Computed values

Task: estimate the DFT (r2SCAN) result for Y2ScRhAl3Si2 in Amm2, #38.
Answer: elastic stiffness C44 73.5 GPa, elastic stiffness C55 103 GPa and elastic stiffness C66 105 GPa

Task: estimate the r2SCAN+rVV10 result for Ba4GeAs4 in P-43n, #218.
Answer: elastic stiffness C11 83.7 GPa, elastic stiffness C12 19.6 GPa and elastic stiffness C44 17.1 GPa

Task: estimate the DFT (r2SCAN) result for ThRe4Si2 in Pnnm, #58.
Answer: elastic stiffness C11 301 GPa, elastic stiffness C12 202 GPa, elastic stiffness C13 158 GPa, elastic stiffness C22 377 GPa, elastic stiffness C23 151 GPa and elastic stiffness C33 389 GPa

Task: estimate the DFT (r2SCAN) result for Ta7In in Cmmm, #65.
Answer: elastic stiffness C11 246 GPa, elastic stiffness C12 142 GPa, elastic stiffness C13 158 GPa, elastic stiffness C22 260 GPa, elastic stiffness C23 142 GPa and elastic stiffness C33 263 GPa

Q: What does r2SCAN+rVV10 give for C15H15Hf in P63/m, #176?
A: The elastic stiffness C11 is 33.5 GPa, the elastic stiffness C12 is 8.6 GPa, the elastic stiffness C13 is 7.6 GPa, the elastic stiffness C33 is 24.2 GPa and the elastic stiffness C44 is 6.9 GPa.

Task: estimate the DFT (r2SCAN) result for ThMn12-type ZrFe12 in I4/mmm, #139.
Answer: elastic stiffness C11 260 GPa, elastic stiffness C12 118 GPa, elastic stiffness C13 105 GPa, elastic stiffness C33 253 GPa, elastic stiffness C44 79.7 GPa and elastic stiffness C66 70.5 GPa

Task: estimate the DFT (r2SCAN) result for Sr2Au3Ga4Sn in P-4m2, #115.
Answer: elastic stiffness C11 107 GPa, elastic stiffness C12 40.6 GPa, elastic stiffness C13 61.4 GPa, elastic stiffness C33 107 GPa and elastic stiffness C66 20.4 GPa

Q: What does DFT (r2SCAN) give for Lu11Y5O24 in P1, #1?
A: The elastic stiffness C24 is 0.2 GPa, the elastic stiffness C25 is 0.3 GPa, the elastic stiffness C26 is -9.3 GPa, the elastic stiffness C34 is -0.1 GPa, the elastic stiffness C35 is 0.3 GPa and the elastic stiffness C36 is 9.9 GPa.

Task: estimate the r2SCAN+U result for Co2Ti3Sb(PO4)6 in P1.
Answer: elastic stiffness C24 -3.3 GPa, elastic stiffness C25 -5.6 GPa, elastic stiffness C26 -14.2 GPa, elastic stiffness C34 -15.8 GPa, elastic stiffness C35 -21.9 GPa and elastic stiffness C36 -10.4 GPa

Q: What does r2SCAN+rVV10 give for Tb5Br8 in C2/m, #12?
A: The elastic stiffness C11 is 42.7 GPa, the elastic stiffness C12 is 12.8 GPa, the elastic stiffness C13 is 21.9 GPa, the elastic stiffness C22 is 50.9 GPa, the elastic stiffness C23 is 14.3 GPa and the elastic stiffness C33 is 49.0 GPa.

Task: estimate the r2SCAN+rVV10 result for Ba4GeSiS8 in Pmc21, #26.
Answer: elastic stiffness C44 14.0 GPa, elastic stiffness C55 23.8 GPa and elastic stiffness C66 8.8 GPa

Q: What does r2SCAN+rVV10 give for CaSeO3 in P21/c?
A: The elastic stiffness C11 is 25.2 GPa, the elastic stiffness C12 is 12.6 GPa, the elastic stiffness C13 is 18.4 GPa, the elastic stiffness C22 is 106 GPa, the elastic stiffness C23 is 25.8 GPa and the elastic stiffness C33 is 71.8 GPa.

Task: estimate the r2SCAN+rVV10 result for InPS4 in P21/c, #14.
Answer: elastic stiffness C11 21.8 GPa, elastic stiffness C12 10.1 GPa, elastic stiffness C13 13.6 GPa, elastic stiffness C22 31.1 GPa, elastic stiffness C23 12.5 GPa and elastic stiffness C33 19.4 GPa

Q: What does DFT (r2SCAN) give for Ti2PtC in R-3m, #166?
A: The elastic stiffness C11 is 360 GPa, the elastic stiffness C12 is 131 GPa, the elastic stiffness C13 is 121 GPa, the elastic stiffness C33 is 431 GPa, the elastic stiffness C44 is 74.0 GPa and the elastic stiffness C14 is 40.9 GPa.

Q: What does r2SCAN+rVV10 give for BaSiAs3 in P1, #1?
A: The elastic stiffness C11 is 80.8 GPa, the elastic stiffness C12 is 20.4 GPa, the elastic stiffness C13 is 7.8 GPa, the elastic stiffness C22 is 71.6 GPa, the elastic stiffness C23 is 19.6 GPa and the elastic stiffness C33 is 50.7 GPa.

Task: estimate the r2SCAN+U+rVV10 result for FeC4O4·2H2O in R-3, #148.
Answer: elastic stiffness C15 -2.8 GPa

Task: estimate the DFT (r2SCAN) result for Nb2RuAu in P4/mmm.
Answer: elastic stiffness C11 289 GPa, elastic stiffness C12 211 GPa, elastic stiffness C13 168 GPa, elastic stiffness C33 369 GPa, elastic stiffness C44 134 GPa and elastic stiffness C66 137 GPa

Task: estimate the DFT (r2SCAN) result for La5Al in C2/m, #12.
Answer: elastic stiffness C11 41.8 GPa, elastic stiffness C12 11.5 GPa, elastic stiffness C13 13.8 GPa, elastic stiffness C22 50.5 GPa, elastic stiffness C23 21.6 GPa and elastic stiffness C33 43.0 GPa

Task: estimate the DFT (r2SCAN) result for BaTaF7 in P21/m.
Answer: elastic stiffness C44 21.0 GPa, elastic stiffness C55 33.2 GPa, elastic stiffness C66 24.2 GPa, elastic stiffness C15 -2.1 GPa, elastic stiffness C25 -3.5 GPa and elastic stiffness C35 9.6 GPa

Task: estimate the DFT (r2SCAN) result for ZrRhSi in Pnma.
Answer: elastic stiffness C11 313 GPa, elastic stiffness C12 131 GPa, elastic stiffness C13 119 GPa, elastic stiffness C22 288 GPa, elastic stiffness C23 152 GPa and elastic stiffness C33 321 GPa

Q: What does r2SCAN+rVV10 give for C10H14N2O2S in P-1, #2?
A: The elastic stiffness C44 is 4.5 GPa, the elastic stiffness C55 is 3.4 GPa, the elastic stiffness C66 is 3.0 GPa, the elastic stiffness C14 is -0.9 GPa, the elastic stiffness C15 is -2.0 GPa and the elastic stiffness C16 is 0.3 GPa.

Q: What does DFT (r2SCAN) give for ZnInGaSeS3 in P1, #1?
A: The elastic stiffness C11 is 60.7 GPa, the elastic stiffness C12 is 29.6 GPa, the elastic stiffness C13 is 35.9 GPa, the elastic stiffness C22 is 61.4 GPa, the elastic stiffness C23 is 36.1 GPa and the elastic stiffness C33 is 64.3 GPa.

Task: estimate the DFT (r2SCAN) result for Ba5In5O12 in P-1, #2.
Answer: elastic stiffness C11 140 GPa, elastic stiffness C12 71.6 GPa, elastic stiffness C13 74.4 GPa, elastic stiffness C22 162 GPa, elastic stiffness C23 72.5 GPa and elastic stiffness C33 178 GPa

Task: estimate the DFT (r2SCAN) result for TiTaWAl in P4mm, #99.
Answer: elastic stiffness C11 270 GPa, elastic stiffness C12 154 GPa, elastic stiffness C13 123 GPa, elastic stiffness C33 260 GPa, elastic stiffness C44 87.9 GPa and elastic stiffness C66 85.9 GPa